Calculated properties

We ran r2SCAN+rVV10 on the reaction Zn-O + HCl → Zn-Cl + H-O of one molecule with one Zn-O bond in ZnSnO3 glass (at one 1.93 Å bond picked as typical, with the attacked Zn bonded to 4 O, and the leaving O to 3 Zn and 1 Sn at angles of 110°, 119° and 126° to the bond, before the molecule comes) (remark: a learned potential made the glass) and found that its atoms-in-molecules (AIM) charge on the Zn undergoing attack is 1.32 e and its Bader charge on the leaving O atom is -1.26 e.